[ωB97X-D3(BJ)] gaseous VI2⁻, quintet, anion of: vanadium diiodide: V(center)–I(ligand) distance = 2.666 angstrom, θ(I–V–I) = 180 °